## GaAsP₂Se₆ in R3, two-dimensional (2D) nanosheet, number of layers: 1
rVV10 results
calculated minimum vertical band gap: 1.131 eV

## ScAgP₂S₆ in P-31c, two-dimensional (2D) nanosheet, number of layers: 1
HSE06 results
calculated minimum vertical band gap: 3.086 eV

## HfSiO4 in I41/amd
GGA-PBE results
calculated minimum vertical band gap: 5.763 eV

## (11-20)-oriented rhombohedral aluminium carbide surface in R-3m, 8.3-Å-thick slab
PBE+D3(BJ) results
calculated minimum vertical band gap: 1.196 eV

## (11-20)-oriented Li₂TaNbO₆ surface in R-3, 7.7-Å-thick slab
r2SCAN+D3(BJ)-ATM results
calculated minimum vertical band gap: 3.252 eV

## CdHgBr4 in C2/m
PBE+D3(BJ) results
calculated minimum vertical band gap: 2.002 eV

## (010)-oriented In₂AlP₃ surface in Cc, 10.5-Å-thick slab
HSE06@PBE results
calculated minimum vertical band gap: 2.179 eV

## LT-TiPtGe
PW91 results
calculated minimum vertical band gap: 1.837 eV